DFT results

compound	symmetry	system	method	result
MoAg2	Immm	-	DFT-HSE06	density of states within about 0.2 eV of the Fermi level 0.580 states/eV per atom; spin polarisation near the Fermi level 21.97 %
IrNi5	P-62m	-1.5% biaxial strain in the (0001) plane	DFT-r2SCAN	density of states within about 0.2 eV of the Fermi level 1.174 states/eV per atom; spin polarisation near the Fermi level -70.25 %; largest spin moment on one atom 0.847 μB